{"formula": "C1 Ge4 Si1 Sn4", "sg": "P1", "case": "3 GPa", "xc": "r²SCAN", "calculated band gap Eg [eV]": 0.34}